At the DFT (r2SCAN) level, MgCdZnTe3 (P3m1) shows a cell parameter a of 4.501 angstrom and a lattice parameter c of 11.11 angstrom. At the DFT (PBE) level, a MgLa2TiO6(010) slab (P21/c) (11.3 Å film) shows a specific surface energy of 0.99 J m-2. According to PBEsol+D3, a neutral gallium vacancy defect (Vac(Ga)) in AlGa2N3 (Imm2) (30-atom cell) has a total magnetic moment per cell of 3 μB and a highest spin moment of any atom of 0.639 μB. At the DFT (PBEsol) level, a 2D slab of HfPtS4 (P2/m) (1 layer) (remark: doubtful: the cell's symmetry or starting geometry may have kept it from a lower structure) shows a CBM depth below vacuum of 5.28 eV. At the DFT (r2SCAN) level, a TaNb3V2C6(100) slab (C2/m) (4.6 Å film) shows a specific surface energy of 3.24 J m-2. At the DFT (PBE) level, V substituting for Hf in Hf2Au (I4/mmm) (under -0.75% of biaxial strain in the (001) plane, 1 in 18) shows an electronic DOS in a window of about ±0.4 eV centered on the Fermi energy of 0.548 states/eV per atom. According to PET-MAD-S 1.6 (machine-learned potential), a neutral oxygen vacancy defect (Vac(O)) in rutile-type RuO2 (24-atom cell, Ru-rich) has a formation energy of 2.11 eV. At the PBE+D3(BJ) level, PtSeTe (P3m1) shows an electronic DOS in a window of about ±0.2 eV centered on the Fermi energy of 0.371 states/eV per atom. According to PET-OMat-S (machine-learned potential), perovskite BaZrS3 has a volume per atom of 25.4 Å3/atom. At the PET-MAD-S 1.6 (machine-learned potential) level, MgCd3O4 (Pm-3m) (remark: doubtful: the cell and its end members may not have kept one structure) shows an energy of mixing ΔE_mix (reference states: CdO and MgO, both in space group Fm-3m) of 90.68 meV atom⁻¹. At the DFT (r2SCAN) level, a Fe2Si(001) slab (I4/mmm) (13.2 Å film) shows an electronic DOS in a window of about ±0.2 eV centered on the Fermi energy of 0.725 states/eV per atom, a spin polarisation in the vicinity of the Fermi level of -38.80 % and a highest spin moment of any atom of 2.559 μB. At the MACE-MPA-0 (machine-learned potential) level, LiMgPdSn-type RuFeCoSi shows a Hill shear modulus of 99.42 GPa, a Young's modulus E in the Hill approximation of 262.3 GPa, an elastic tensor component C11 of 335.6 GPa, an elastic tensor component C12 of 194.3 GPa, an elastic tensor component C44 of 125.0 GPa and a Poisson's ratio (Hill) of 0.319.